v2-sregTM gives IrPtGe2 (space group P2_1/m) an electronic density of states near the Fermi level (within about 0.2 eV) of 0.159 states/eV per atom.